Simulation summary

ordered Cs₀.₅Rb₀.₅Fe₂As₂ (Cmmm, no. 65) by PET-OMat-S (machine-learned potential) -> Hill-averaged shear modulus GH 20.34 GPa, VRH-averaged elastic modulus E 50.45 GPa
ordered Cd₀.₅Zn₀.₅Se₀.₅Te₀.₅ (P3m1, no. 156), -4.5% uniaxial strain along [1-100] by DFT-PBE -> mean transverse strain ε_trans 1.400 %
BiLa₂Sb₃ (Aem2, no. 39), -3% biaxial strain in the (001) plane, other dimensions held by DFT-PBEsol (remark: doubtful) -> density of electronic states g(E) within roughly 0.4 eV on either side of the Fermi level 0.421 states/eV per atom, ΔE vs. the undeformed cell 24.23 meV per atom
SnMgNa₂ (P6₃/mmc, no. 194) by WC (remark: without LO-TO splitting) -> top zone-centre optical mode 257 cm^-1
Cr₃LuSr₂O₈ (P4/mmm, no. 123) by PBE+U -> ΔHf -2.8 eV atom⁻¹
cristobalite-type boron arsenate by DFT (LDA) -> ΔHf -1.9 eV atom⁻¹
Ru₆MoTi (P-6m2, no. 187), -0.8% biaxial strain in the (11-20) plane by PET-MAD-S 1.6 (machine-learned potential) -> ΔE vs. the undeformed cell 1.590 meV per atom, average in-plane stress (σxx + σyy)/2 (tensile > 0) -2.403 GPa
PTaO4 (Cmmm) by DFT-PBEsol (remark: without LO-TO splitting) -> top zone-centre optical mode 804 cm^-1
MoZrN₂ (P-3m1, no. 164), +1% uniaxial strain along [1-100] by MACE-MPA-0 (machine-learned potential) -> volume per atom 11 Å³ per atom
Ta2Nb4C3 (P-3m1), +1.5% uniaxial strain along [1-100], other dimensions held by LAK (remark: doubtful) -> density of electronic states g(E) within roughly 0.2 eV on either side of the Fermi level 0.249 states/eV per atom
PtCo₄Si₁₀ (C2/m, no. 12) by MACE-MPA-0 (machine-learned potential) -> bulk modulus K 170 GPa
Mg₂NaBO₃F₂ (R32, no. 155), at 5 GPa by HSE06@PBE -> computed band-gap energy 6.1 eV
CsCl-type RuAl, -1% uniaxial strain along [111] by SevenNet-l3i5 (machine-learned potential) -> lowest zone-center optical phonon frequency (negative if imaginary) 230.3 cm^-1
CsPbCl₃ (cesium lead trichloride) (Amm2, no. 38) by DFT-HSE06 -> computed direct band gap 3.187 eV
Al₄W (Cm, no. 8), +0.5% biaxial strain in the (010) plane by PET-OMat-S (machine-learned potential) -> volume per atom 16 Å³ per atom
ordered CdS₀.₈Se₀.₂ (Cm, no. 8), +3% biaxial strain in the (010) plane, other dimensions held by DFT-r2SCAN -> electron band mass 0.13 m0